Computed values

| compound | space group | case | method | indium-115 quadrupole coupling constant eQV_zz/h [MHz] | spin-up minus spin-down electron count in the atom's Voronoi cell [electrons] |
|---|---|---|---|---|---|
| bixbyite In2O3 | Ia-3 | Ga on In's site next to N on O's site, charge +2, spin 1/2, on the In site with 6 O at a mean 2.19 Å, about C1 symmetry, nucleus: In with 6 O at 2.13 to 2.34 Å, 3.32 Å from the atom with the most spin | DD-PBE0 on HSE06 geometries | 192 | 0.010 |